Calculated properties

According to r2SCAN+U, Tl2Mn(H2P2O7)2·2H2O [P-1] has a net magnetic moment of 0.2 μB per atom.